Within PBEsol, a vanadium adatom on titanium (0001) (remark: the program warned about an electronic state) is found to have a nearest-neighbor Ti distance at the saddle point of the minimum-barrier hop of 2.26 Å, a perpendicular height at the transition state for the most favourable hop, referenced to the clean surface's highest atom of 1.74 Å and an absolute Hirshfeld spin moment of the adatom at the saddle point of the easiest hop of 2.36 μ_B.